Compound	Symmetry	Case	Theory	Density of states within about 0.4 eV of the Fermi level [states/eV per atom]
NbZrCN	P4/mmm, tetragonal	under +3.6% of biaxial strain in the (001) plane (on the ordered crystal's own axes)	optB88-vdW	0.382
WTiN	P31m, trigonal	neutral antisite W on the Ti sublattice (W_Ti), 27-atom cell	DFT (PBE)	0.488
SnPtTe4	P2/m	-	optB88-vdW	0.416
TaNb3N4	P-6m2	neutral N vacancy (next to 6 Nb), 32-atom cell	r2SCAN meta-GGA	0.307
NiRuSi	Pm, monoclinic	neutral antisite Si on the Ru sublattice (Si_Ru) (site 1 of 4), 24-atom cell	r2SCAN meta-GGA	0.558
MoNiP2	P63/mmc, hexagonal	neutral antisite Mo on the P sublattice (Mo_P), 32-atom cell	DFT (PBE)	0.391
ordered Ge0.125Si0.875	R3, rhombohedral	substitutional Ga on the Ge site (Ga_Ge), 1 in 4	DFT-LDA	0.138
Si2CGe	R3m, rhombohedral	substitutional P on the C site (P_C), 1 in 7	DFT-LDA	0.203